compound	symmetry	method	atomic volume [Å^3/atom]
triclinic AsS5Cl	P1	r2SCAN+rVV10	25.9